| compound | symmetry | system | functional | remark | result | lab value |
|---|---|---|---|---|---|---|
| RuO4 (ruthenium tetraoxide) | C2/c, monoclinic | at 6 GPa | r²SCAN+D3(BJ) | - | lattice constant a 8.634 Å; b-axis length 4.025 Å; c 7.780 Å; ρ 4.540 g/cm³; relative change in volume ΔV/V0 -17.02 % | RuO4 (monoclinic, C2/c) at ambient pressure: density = 3.29 g/cm³ (relative density) |
| NiO (nickelous oxide) | - | sheet | GGA-PBEsol | - | vacuum work function 4.96 eV | - |
| MgCd2ZnS4 | P3m1 | +2% uniaxial strain along [1-100] | GGA-PBEsol | - | electron effective mass 0.17 m0 | - |
| ordered MgS0.8Te0.2 | R3m, rhombohedral | - | PET-OMAD-S+D3(BJ) (machine-learned potential) | - | ΔHf -1.32 eV per atom | - |
| ordered W0.5Mo0.5Co3 | P4/mmm, tetragonal | - | TPSS | - | net magnetization 0.23 μ_B/atom | - |
| Pb3Ti2SnO9 | Cm, monoclinic | - | GGA-PBEsol | doubtful | electron effective mass 1.36 m0 | - |
| FePt | Pm-3m | - | GGA-PBEsol | not the ground state | electronic density of states near the Fermi level (within about 0.2 eV) 1.394 states/eV per atom; mean Fermi velocity ⟨vF⟩ 3.166 10⁵ m/s; degree of spin polarisation around EF -81.81 %; elastic tensor component C11 119.8 GPa; elastic tensor component C12 265.1 GPa; elastic tensor component C44 98.71 GPa | - |
| stannite copper manganese tin selenide | - | - | GGA-PBEsol | - | lattice constant a 5.698 Å; c 11.29 Å; ρ 5.587 g/cm³; mean NN distance 2.426 Å; minimum distance from Sn to its nearest neighbors 2.607 Å; longest Sn bond length in the first coordination shell 2.607 Å | a = 5.762 Å (tetragonal), density = 5.43 g/cm³ (tetragonal, X-ray density) |